Task: estimate the MACE-MPA-0+D3(BJ) (machine-learned potential) result for a neutral Te vacancy (site 1 of 3) in Zn8SSeTe6 (Pmm2) (32-atom cell, from the pure elements).
Answer: formation enthalpy 3.16 eV

Q: What does MACE-MPA-0 (machine-learned potential) give for the point defect Co_{Rh} in Rh-Sn compound RhSn (P-3m1, trigonal) (substitution level 1/18)?
A: The substitutional energy is 1.01 eV.